Computed values

Within r2SCAN, interstitial Ir diffusion in cubic tantalum (space group Im-3m, No. 229) (remark: this method missed its lab check) is found to have an energy of the highest saddle above the substitutional guest of 4.65 eV.